DFT results

PET-OMAD-S+D3(BJ) (machine-learned potential) predicts that tetragonal Cu2InGaSe4 [I-4, no. 82] (+1.5% biaxial strain in the (110) plane) has an energy relative to the unstrained cell of 3.397 meV/atom and a mean in-plane stress, positive in tension of 1.642 GPa. GGA-PBEsol gives orthorhombic iron diboride [Pnma, no. 62] (+2% biaxial strain in the (010) plane) an energy relative to the unstrained cell of 11.79 meV/atom and a mean in-plane stress, positive in tension of 13.06 GPa. PBEsol+D3 gives trigonal tellurium [P3121, no. 152] (-1.5% biaxial strain in the (0001) plane) an energy relative to the unstrained cell of 2.972 meV/atom and a mean in-plane stress, positive in tension of -0.936 GPa. PET-MAD-S 1.6 (machine-learned potential) gives arsenopyrite-type cobalt diantimonide (+1% uniaxial strain along [100]) an energy relative to the unstrained cell of 1.048 meV/atom and a uniaxial stress, positive in tension of 1.663 GPa.